Simulation summary

antiparallel bilayer of WS2 on MoS2 midway between AbA BaB and AbA CbC stacking, sites lettered from the bottom, anions in capitals, strained to a common lattice / rev-vdW-DF2 (remark: not checked against measurements; sensitive to the choice of valence shells) / energy relative to AbA BaB stacking 21.58 meV per unit cell / distance from the top atomic plane of the lower layer to the bottom atomic plane of the upper layer 3.181 Å
bilayer of H-MoSTe (S-Mo-Te from the bottom) on MoSe2 midway between AbA BaB and AbA CbC stacking, sites lettered from the bottom, anions in capitals, strained to a common lattice / optB86b-vdW (remark: not checked against measurements; sensitive to the choice of valence shells) / energy relative to AbA BaB stacking 18.28 meV per unit cell / distance from the top atomic plane of the lower layer to the bottom atomic plane of the upper layer 3.182 Å
antiparallel bilayer of WS2 in AbA CbC stacking, sites lettered from the bottom, anions in capitals / optB86b-vdW (remark: not checked against measurements; sensitive to the choice of valence shells) / energy relative to AbA BaB stacking 17.72 meV per unit cell / distance from the top atomic plane of the lower layer to the bottom atomic plane of the upper layer 3.152 Å
bilayer of WSSe (Se-W-S from the bottom) on WSe2 midway between AbA BaB and AbA CbC stacking, sites lettered from the bottom, anions in capitals, strained to a common lattice / RPA@PBEsol on r2SCAN+rVV10 geometries (remark: not checked against measurements; sensitive to the layer spacing, which this method didn't relax) / energy relative to AbA BaB stacking 25.08 meV per unit cell